gas-phase silylation reaction Hf(CH3O)4 + SiH4 → Hf(CH3O)3(SiH3) + CH3OH by CCSD(T)//ωB97X-D3(BJ) (remark: not checked against measurements) -> reaction enthalpy ΔHr (298 K) 159.4 kJ mol⁻¹
aqueous-phase hydrolysis of the Si-O linkage by water in the Si(OSiH3)3-OSiH3 cluster representing SiO2, 3 additional explicit water molecules, pure water, associative mechanism by ωB97M-V/SMD//B3LYP-D4 (remark: this method missed its lab check) -> activation free energy at 25 °C (largest rise from the reactants or any earlier minimum) 89.0 kJ mol⁻¹, log10 k (Eyring, per bond, k in s⁻¹, 25 °C, pure water) -2.8
native oxide of molybdenum, modeled as amorphous MoO3 with 4.1 OH per nm², reaction [C4H9S]* + MoCl5 → Cl* + [C4H9S]MoCl4 at a full inhibitor layer of butanethiol (bound by BuSH + OH* → C4H9S* + H2O; 4.1 per nm²), less one molecule per cell,, simulation cell cross-section 1.46 nm² by rev-vdW-DF2//r2SCAN+rVV10 (remark: not checked against measurements; one patch of a glass that a learned potential made; other bonds change too) -> reaction energy from the separated reactants to the separated products 0.34 eV
electron-impact fragmentation of RuO2H gas into the cation RuO2⁺ and the atomic anion H⁻ by PBE0-D3(BJ)//ωB97X-D3(BJ) (remark: not checked against measurements) -> thermodynamic threshold (T = 0 K) 11.92 eV
free pair of neutral oxygen and zirconium atoms, lowest state found, repulsive part of V(R), classical collision of moving O with stationary Zr, lab-frame projectile energy by scalar-relativistic r2SCAN (remark: not checked against measurements) -> stopping cross section due to elastic nuclear collisions at 118 eV 75.7 eV Å², stopping cross section due to elastic nuclear collisions at 353 eV 142 eV Å², stopping cross section due to elastic nuclear collisions at 1175 eV 235 eV Å², stopping cross section due to elastic nuclear collisions at 3526 eV 314 eV Å²
gas-phase reaction Co(MeCp)(CO)2 + NH3 → Co(NH2)(CO)2 + MeCpH by CCSD(T)//PBE0-D3(BJ) (remark: not checked against measurements; a ground state's spin is unsure; a large T1 diagnostic) -> ΔrH(298 K) 247.7 kJ mol⁻¹
amorphous indium gallium zinc oxide with an atomic ratio of In:Ga:Zn = 1:1:2, Ga atom (bonded to 4 O; 3.69 Å from the defect) at an O vacancy (charge +2; the missing O was bonded to 1 In, 1 Ga and 2 Zn; nearest metals Zn at 2.4 Å, In at 2.4 Å, Zn at 2.6 Å, Ga at 2.8 Å and Ga at 3.6 Å) by HSE06 on r2SCAN geometries (remark: such values missed their lab check; a learned potential made the glass; includes a lasting rearrangement of the glass) -> gallium-71 quadrupolar coupling C_Q -22.4 MHz
β-Si3N4(0001) surface terminated with 6.0 NH2 and 6.0 NH per nm², band of the N-H stretch of weakly hydrogen-bonded NH bonded to two Si (2 modes per cell) at the reacting site before the step Mo(CO)6 → Mo(CO)5* + CO, supercell cross-section 1.5 nm² by GGA-PBEsol (remark: such values missed their lab check in r2SCAN+rVV10) -> harmonic band position averaged over modes with intensities as weights 3161 cm-1
SiFI3 on Si-terminated NiSi2(111) by optB88-vdW//rev-vdW-DF2 (remark: the same calculation in rev-vdW-DF2 missed its lab check on binding energies) -> harmonic free energy of adsorption at 10 Pa and 200 °C 0.55 eV, harmonic free energy of adsorption at 10 Pa and 300 °C 0.81 eV, harmonic free energy of adsorption at 10 Pa and 400 °C 1.08 eV
an extra Ba atom in organosilicate glass (SiCOH) with two methyl groups to three Si, charge +2, mean over cells' lowest sites by r²SCAN (remark: the glass is a bond-switching model) -> electrons lost by Ba according to Bader charge analysis 1.73 e, total spin magnetic moment 0 μB
Al adatom on Al-terminated D513 Cu2Al3(0001), without surface reconstruction by r2SCAN + transition-state theory with r2SCAN vibrations (remark: this method missed its lab check on pure metals' adatoms; another, rearranged cut of this plane is lower; this ideal face wouldn't be stable in equilibrium) -> log10[D_defect (cm²/s)] at T = 300 °C -9.6
hydroxyl-covered monoclinic HfO2(-111) with OH densities of 2.3 nm⁻² (terminal) and 2.3 nm⁻² (bridging), surface O atom (bonded to 3 Hf; 1.3 Å below the surface's top heavy atom; one of 3 alike) by r2SCAN on r2SCAN+rVV10 geometries -> ground-state QTAIM charge of O -1.35 e, net Bader charge of the core-ionized oxygen atom, core-hole charge included -0.81 e